formula & functional & remark & E_max(proposed path) − E(adsorbed reactant) [eV] \\
\hline
reaction Ti(Cp)* → Ti* + (Cp)* on Si-terminated C49-TiSi2(021) (axes a < c < b) & rev-vdW-DF2 & this method missed its lab check; no saddle, and the path may rise further & 2.37 \\